HSE run on Ca2 Ge1 (Fm-3m) finished: calculated band gap E_g = 1.03 eV
HSE run on C15H17FN2O5 (P21) finished: calculated band gap E_g = 3.69 eV
r2SCAN+U run on As2 Cu1 O6 (C2/c) finished: calculated band gap E_g = 2.11 eV
HSE run on Ce3Si2S8Br (C2/c) finished: calculated band gap E_g = 3.69 eV [experimental value: band gap 2.82 eV (monoclinic)]
HSE run on As2 Te4 Zr5 (R-3m) finished: calculated band gap E_g = 0.00 eV
GW (G0W0@r2SCAN) run on O6 Pb2 Ti1 Zr1 (P4mm) finished: calculated band gap E_g = 3.78 eV
r²SCAN run on Cu2 In5 La1 (Immm) finished: calculated band gap E_g = 0.00 eV
HSE run on Cs2TlMo3F12 (C2/m) finished: calculated band gap E_g = 3.33 eV
HSE run on Y3AgSiSe7 (P63) finished: calculated band gap E_g = 2.42 eV
GW (G0W0@r2SCAN) run on Cl4 K1 Tl1 (I41/a) finished: calculated band gap E_g = 5.00 eV
HSE run on Au1 Cu1 Ga2 Te4 (I-42m) finished: calculated band gap E_g = 0.37 eV
r2SCAN+rVV10 run on Pa3 Rb2 Se8 Tl1 (Cm) finished: calculated band gap E_g = 0.00 eV
HSE run on Ba5 Co5 F1 O13 (Cc) finished: calculated band gap E_g = 2.00 eV
HSE run on C10H17N7O2 (P-1) finished: calculated band gap E_g = 2.91 eV
GW (G0W0@r2SCAN) run on Ba1 Ca1 Si1 (Pnma) finished: calculated band gap E_g = 0.73 eV
HSE run on At1 Cs1 O3 (R3m) finished: calculated band gap E_g = 3.22 eV
r²SCAN run on As3 Ir4 Sb1 Sr2 (P-4m2) finished: calculated band gap E_g = 0.00 eV
r2SCAN+rVV10 run on C9H13N5O5 (P21) finished: calculated band gap E_g = 2.32 eV
HSE run on Fr2ZnGe (Cmcm) finished: calculated band gap E_g = 0.36 eV
HSE run on Ba2SrWN4 (Pmn21) finished: calculated band gap E_g = 2.41 eV
r²SCAN run on In2 Ir1 Rh1 (Pmmm) finished: calculated band gap E_g = 0.00 eV
HSE run on Al1 C1 Co2 La1 (Cmcm) finished: calculated band gap E_g = 0.00 eV
r²SCAN run on Os1 Re1 Ti2 (Fm-3m) finished: calculated band gap E_g = 0.00 eV
HSE run on Ac1 N4 Sr2 Ta1 (Pmn21) finished: calculated band gap E_g = 2.50 eV